Simulation summary

wurtzite aluminum nitride [P6_3mc], tantalum interstitial defect (Ta_i), charge +5 | HSE | Ta–N distance to the 3 nearest N neighbors 1.95 Å | Ta–N stretching force constant for the 3 nearest N neighbors 15.4 eV/Å² | distance from Ta to each of its 4th through 6th closest N neighbors 2.35 Å | k_stretch(Ta–N) for the 4th–6th nearest N -1.8 eV/Å²